Simulation summary

| formula | symmetry | system | theory | cubic anharmonic force as a percentage of the harmonic force at classical thermal displacements | % of heat-carrying phonon scattering from 4ph processes | percentage of lattice thermal conductivity from wave-like tunnelling |
|---|---|---|---|---|---|---|
| BrCl3CuGa | P1 | for T = 300 K | r²SCAN+rVV10 | 23 | 23 | 12 |
| PPrS | Pnma | for T = 300 K | r2SCAN | 17 | 4 | 3 |
| kappa-Ga2O3 | Pna21 | at 600 K | r2SCAN | 19 | 31 | 55 |
| Gd2Si2O7 | P21/c | at 600 K | r2SCAN | 18 | 11 | 35 |
| AlGaS3 | Cmc21 | for T = 300 K | r²SCAN+rVV10 | 15 | 4 | 2 |
| TlGdSe2 | R-3m | at 600 K | r²SCAN+rVV10 | 30 | 28 | 13 |
| As4BeCdSn2 | I-4 | for T = 600 K | r²SCAN+rVV10 | 25 | 23 | 2 |
| Lu2O4Sr | Cmcm | for T = 600 K | r2SCAN | 22 | 13 | 11 |
| orthorhombic FeGdO3 | - | for T = 300 K | r²SCAN+U | 14 | 8 | 8 |
| GdS2 | P21/c | at 300 K | r2SCAN | 16 | 5 | 6 |
| As2SnZn | R3m | for T = 600 K | r²SCAN+rVV10 | 26 | 22 | 1 |
| zircon-type NdO4V | - | for T = 300 K | r2SCAN | 14 | 7 | 3 |